Simulation summary

r2SCAN+rVV10 gives the etch step (*Si)2(*SiF)Si• + ClF3(g) → (*Si)2(*SiF)SiF + ClF2(g) (the dangling bond taking F from ClF3) on (2×1) Si(100) with F on every dimer atom, one each (1.18 nm² slab cell) (remark: not checked against measurements) a reactant adsorption energy before reaction (negative means binding) of -0.49 eV. RPBE//r2SCAN+rVV10 predicts that the etch step (*O)2(*S)SiF + H2O(g) → (*O)(*S)SiF(OH) + *OH (H2O breaking the Si-O back bond; S in place of one of the site's O neighbours) on hydroxylated α-cristobalite SiO2(101) surface with a single-silanol density of 4.9 OH/nm² (1.63 nm² slab cell) (remark: not checked against measurements) has a reactant adsorption energy before reaction (negative means binding) of -0.32 eV, a reaction energy from the separated reactants to the product of 0.82 eV and a reaction energy from the separated reactants to the product, at the best site found of 0.24 eV.